Task: estimate the PBE result for tetragonal Ni2GaAl (No. 123) (-1% biaxial strain parallel to (110)).
Answer: lattice constant a 4.103 Å, lattice constant c 2.898 Å, density 7.288 g/cm³, mean distance to the nearest neighbour 2.512 Å, shortest distance from Ga to its first shell of neighbours 2.512 Å and longest distance from Ga to its first shell of neighbours 2.512 Å

Q: What does rSCAN give for tetragonal Hg2BeS2Se (No. 119) (remark: doubtful: it includes the strain energy of another functional's geometry)?
A: The formation energy is -0.49 eV/atom.